Calculated properties

According to rev-vdW-DF2, AlBN2 (Amm2) (at 1 GPa) has a maximum first-shell bond length around nitrogen of 1.560 angstrom and a volume strain ε_V of -2.656 %. According to DFT-PBEsol, sinoite (disilicon dinitride oxide) (uniaxial strain ε = +2% along [001]) has a maximum first-shell bond length around nitrogen of 1.739 angstrom and an avg. transverse strain ε_T of -0.227 %. According to DFT-PBEsol, HfZr3TiN5 (Cm) (+1.2% uniaxial strain along [001]) has a maximum first-shell bond length around nitrogen of 2.335 angstrom and an avg. transverse strain ε_T of -0.353 %. At the DFT-PBEsol level, InGaAl2N4 (Pm) (+0.75% biaxial strain in the (010) plane) shows a maximum first-shell bond length around nitrogen of 2.164 angstrom and a (010) out-of-plane strain of -0.502 %. At the DFT-PBEsol level, W3Mo2N5 (Amm2) ((100) biaxial strain, ε = -0.8%) shows a maximum first-shell bond length around nitrogen of 2.202 angstrom and a (100) out-of-plane strain of 0.536 %. At the DFT-PBEsol level, Sn2Ge3SiN8 (Cm) ((001) biaxial strain, ε = +1.5%) shows a maximum first-shell bond length around nitrogen of 2.143 angstrom and a (001) out-of-plane strain of -0.612 %. According to DFT-r2SCAN, Hf3ZrN4 (C2/m) (uniaxial strain ε = -1.5% along [010]) has a maximum first-shell bond length around nitrogen of 2.325 angstrom and an avg. transverse strain ε_T of 0.430 %. According to DFT-PBEsol, YSc2InN4 (Pmmm) has a maximum first-shell bond length around nitrogen of 2.336 angstrom. At the DFT-PBE level, NbVN2 (Pmma) ((010) biaxial strain, ε = +1%) shows a maximum first-shell bond length around nitrogen of 2.177 angstrom and a (010) out-of-plane strain of -0.566 %. At the DFT-r2SCAN level, TaNb4N5 (Amm2) shows a maximum first-shell bond length around nitrogen of 2.250 angstrom. According to DFT-PBEsol, GaAlN2 (Pmn2_1) ((100) biaxial strain, ε = -3%) has a maximum first-shell bond length around nitrogen of 1.928 angstrom and a (100) out-of-plane strain of 2.256 %. At the DFT-r2SCAN level, Ge2Sn3SiN8 (Pm) ((100) biaxial strain, ε = +0.75%) shows a maximum first-shell bond length around nitrogen of 2.089 angstrom and a (100) out-of-plane strain of -0.705 %.